First-principles data

| Formula | Case | Theory | Remark | Quadrupole coupling C_Q of ¹⁷O [MHz] | Field-gradient asymmetry η |
|---|---|---|---|---|---|
| a-InGaZnO4 (low density, 5.53 g/cc) | O atom (bonded to 3 In and 1 Zn; 3.47 Å from the defect) at interstitial H (charge -1; as a hydroxyl; nearest metals Zn at 2.4 Å, Zn at 2.6 Å, In at 2.8 Å, Zn at 3.2 Å and In at 3.3 Å) | r2SCAN | such values missed their lab check; a learned potential made the glass; metals trap two of the electrons, and in HSE06 such forms are almost never as stable as charge +1 | -1.82 | 0.70 |